{"formula": "CrSbF4", "sg": "Pmn2_1", "xc": "r2SCAN+U", "mean Bader charge (Cr) [e]": 1.70, "mean Bader charge (Sb) [e]": 1.36, "mean Bader charge (F) [e]": -0.76}